Calculated properties

crystal	system	theory	remark	thermodynamically stable charge state with EF at the 4H-SiC valence band maximum [e]	stable charge state at the CBM of 4H-SiC [e]
a Si dangling bond (backed by three C) with added O near the interface of SiO2 on the polar faces of 4H-SiC	0.8 Å into the 4H-SiC from interface 1, the Si face, (0001), of 4H-SiC against SiO2	hybrid DFT (HSE06)	one site in one model; shallow levels aren't counted; a lower structure may be missing; the passivant also bonds to other atoms; the defect moves or rebonds away from this site	1	-1